Simulation summary

[r2SCAN+D3(BJ)] ZrOTe [No. 129], freestanding sheet, 2L: conduction band minimum below the vacuum level = 4.52 eV
[HSE06 hybrid DFT] LiNa₂PSe₄(1 0 0) [No. 82], film 3.6 angstroms in thickness: conduction band minimum below the vacuum level = 3.10 eV
[r2SCAN meta-GGA] Li₂O(1 0 1) [No. 136], film 12.4 angstroms in thickness: conduction band minimum below the vacuum level = 0.80 eV
[r2SCAN+rVV10] TiCaF₆(1 0 0) [No. 12], film 8.2 angstroms in thickness: conduction band minimum below the vacuum level = 4.63 eV
[DFT (PBEsol)] WBaN₃(0 1 0) [No. 12], film 7.7 angstroms in thickness: conduction band minimum below the vacuum level = 2.01 eV
[HISS+SOC] ordered Cs₀.₂Rb₀.₈I(0 0 1) [No. 71], film 13.0 angstroms in thickness: conduction band minimum below the vacuum level = 1.46 eV
[DFT-LDA] Ga₅PAs₃Sb(0 1 0) [No. 44], film 8.1 angstroms in thickness: conduction band minimum below the vacuum level = 4.09 eV
[HSE06 hybrid DFT] SnCd₃Se₄(1 0 0) [No. 121], film 12.5 angstroms in thickness: conduction band minimum below the vacuum level = 4.54 eV
[r2SCAN meta-GGA] Sb4Se3Te3, sheet (remark: doubtful): conduction band minimum below the vacuum level = 4.56 eV
[r2SCAN meta-GGA] NaAlSe2 [I-42d], (110) surface, 4.7 Å film: conduction band minimum below the vacuum level = 2.44 eV
[TASK] MgNiO3 [R-3], (0001) surface, 13.5 Å film: conduction band minimum below the vacuum level = 5.44 eV
[DFT (PBEsol)] AuAg₃Se₂(101̄0) [No. 155], film 4.2 angstroms in thickness: conduction band minimum below the vacuum level = 3.99 eV